DFT results

| formula | theory | remark | result |
|---|---|---|---|
| hexagonal Ti5Si3(0001) covered by hexagonal Sr(10-10), fit 2 | r2SCAN+rVV10 | - | work of separation 1.93 J/m²; shortest distance across 3.19 Å; contact potential -1.77 eV |
| film of cubic SrF2(111) on trigonal Ge2Sb2Te5(0001), fit 2 | r2SCAN+rVV10 with HSE06 band edges | - | valence offset (film less substrate) -4.51 eV; conduction offset (film less substrate) 4.23 eV |
| cubic TiCoSb(110) covered by TiSi2(010) [Cmcm] | r2SCAN+rVV10 | this method failed a lab check: work of separation | work of separation 2.86 J/m² |
| rhombohedral GeTe(11-20) covered by cubic ScS(100) | r2SCAN+rVV10 | this method failed a lab check: work of separation | work of separation 0.801 J/m² |